First-principles data

r²SCAN predicts that Sr7Sn3O2 [Cmmm] has a net moment of 0.00 μB/atom.

r²SCAN+DMFT at 600 K with no U on the anions, paramagnetic predicts that orthorhombic SrVO3 [C2221] (double counting: following, bands: r2scan, kelvin: 600, wavelength: 5000) has an energy of the lowest plasmon by DMFT, for the best-conducting or the mean polarisation of 1.47 eV.

Boltzmann transport with scattering in proportion to the density of states (r²SCAN's bands fitted to HSE06's, with spin-orbit coupling) predicts that monoclinic NiHf2S4 [C2/m] has a Seebeck coefficient without doping at 300 K, with scattering in proportion to the density of states of 2 μV/K, a Seebeck coefficient with 10²⁰ electrons per cm³ at 300 K, with scattering in proportion to the density of states of -11 μV/K and a Seebeck coefficient with 10²⁰ holes per cm³ at 300 K, with scattering in proportion to the density of states of 11 μV/K.

r²SCAN gives cubic Sr6Mg23Cd [Fm-3m] a net moment of 0.00 μB/atom.

r²SCAN, intrinsic part, bands filled at 300 K predicts that hexagonal BaPtBi [P-6m2] has a spin Hall conductivity in r2SCAN with the spin along its own flow of 517 ħ/e S/cm and a spin Hall conductivity in r2SCAN of 269 ħ/e S/cm.

r²SCAN+rVV10 predicts that the (011) surface plane of orthorhombic CuPt2O3 [Cccm] (remark: may be polar) has a surface energy of 1.84 J/m2.

r²SCAN+rVV10 gives triclinic LiZnTiWO6 [P-1] a shear modulus of 55 GPa and a Young's modulus of 147 GPa.

r²SCAN+D4 predicts that trigonal BiSc2Te3 [P-3m1] has a shear modulus of 16 GPa and a Young's modulus of 40 GPa.